Q: What does GW (G₀W₀@r2SCAN) give for Zn2SeS (space group R3m)?
A: The calculated E_gap is 2.99 eV.

Task: estimate the HSE result for CmOBr (space group P4/nmm, No. 129).
Answer: calculated E_gap 5.24 eV

Q: What does HSE give for C8H6AgF6N4P (space group Fdd2, No. 43)?
A: The calculated E_gap is 3.74 eV.

Q: What does HSE give for HfZrSi2 (space group Pmc21)?
A: The calculated E_gap is 0.00 eV.

Task: estimate the HSE result for AtBr2Gd (space group C2/m, No. 12).
Answer: calculated E_gap 3.76 eV

Q: What does HSE give for LuO9Ta3 (space group Pnma, No. 62)?
A: The calculated E_gap is 4.29 eV.

Task: estimate the HSE result for Ba3Ge2P4 (space group C2/c).
Answer: calculated E_gap 1.14 eV

Task: estimate the HSE result for BiInS2 (space group P3m1, No. 156).
Answer: calculated E_gap 1.58 eV

Q: What does r²SCAN give for BeCuP2Sc (space group P3m1, No. 156)?
A: The calculated E_gap is 0.00 eV.

Task: estimate the r²SCAN result for ClO3PuTi (space group C2/m, No. 12).
Answer: calculated E_gap 0.74 eV

Task: estimate the r²SCAN result for Zr4C2S (space group R-3m).
Answer: calculated E_gap 0.00 eV

Q: What does HSE give for BiCaMg2N (space group P4/mmm, No. 123)?
A: The calculated E_gap is 0.12 eV.

Q: What does HSE give for MgMnZrS4 (space group Imma)?
A: The calculated E_gap is 1.03 eV.

Q: What does HSE give for Rb2CrU2Se6 (space group C2/m)?
A: The calculated E_gap is 0.39 eV.

Q: What does HSE give for Ca2O4Ti (space group P21/c, No. 14)?
A: The calculated E_gap is 5.96 eV.

Task: estimate the HSE result for RaAl2Sb2O7 (space group R32).
Answer: calculated E_gap 4.51 eV